formula & symmetry & system & functional & remark & top optical phonon [cm⁻¹] \\
\hline
tetragonal ZrHf2Si2N5 & I4/mmm, tetragonal & - & PET-OMat-S (machine-learned potential) & without LO-TO splitting & 600 \\
HfS2 & - & sheet & r2SCAN meta-GGA & without LO-TO splitting & 328 \\
CsRbAl2Cl6 & F-43m & - & PET-OMat-S (machine-learned potential) & without LO-TO splitting & 298 \\
trigonal SbAlAs2 & P3m1, trigonal & - & PET-OMat-S (machine-learned potential) & without LO-TO splitting & 237 \\